Calculated properties

Q: What does r2SCAN give for the recoil ejection of H from the surface of initially clean a-HfO2 carrying 10.0 HF per square nanometre (H recoil perpendicular to and away from the surface, site 2.12 Å below the outermost atom, 1 H–F surface bond, cell area 1.19 nm², 0 K) (remark: not checked against measurements; a learned potential made the glass)?
A: The unrelaxed removal energy of neutral H (all atoms fixed) is 6.01 eV.